Q: What does CAM-B3LYP give for a K atom occupying a Rb lattice site in CsRbOsO4 (#82) (1 in 4)?
A: The calculated widest DOS gap near the Fermi level E_F is 5.844 eV and the calculated highest occupied to lowest unoccupied eigenvalue gap is 5.844 eV.

Q: What does v2-sregTM give for Co3PdNi4 (#25)?
A: The D(E) averaged from about 0.4 eV below to about 0.4 eV above E_F is 1.092 states/eV per atom, the spin polarization near the Fermi level is -70.66 % and the highest spin moment of any atom is 1.850 μB.

Task: estimate the DFT (LDA) result for SrMgPd2Ga (I-4m2).
Answer: D(E) averaged from about 0.2 eV below to about 0.2 eV above E_F 0.460 states/eV per atom

Task: estimate the HSEsol result for Sn4SeS3Te4 (#8) (remark: doubtful: it includes the strain energy of another functional's geometry).
Answer: energy relative to the composition-weighted average of SnSTe and SnSeTe in their P21/m forms 0.585 meV per atom

Task: estimate the rMS-RPBEl result for 6H-Ba4Ta2O9 (#176) (remark: doubtful: it includes the strain energy of another functional's geometry).
Answer: formation energy -2.84 eV atom⁻¹

Task: estimate the DFT (LDA) result for Nb5V3C3N5 (#156) (remark: doubtful: it includes the strain energy of another functional's geometry).
Answer: formation energy -1.02 eV atom⁻¹

Task: estimate the hybrid DFT (HSE06) result for a neutral Zn monovacancy (site 1 of 5) in HgZn5Se6 (#1) (24-atom cell).
Answer: calculated highest occupied to lowest unoccupied eigenvalue gap 0.000 eV

Task: estimate the evGW0@r²SCAN result for a neutral Ti monovacancy in TiSnS4 (#17) (24-atom cell).
Answer: calculated widest DOS gap near the Fermi level E_F 1.591 eV and calculated highest occupied to lowest unoccupied eigenvalue gap 1.591 eV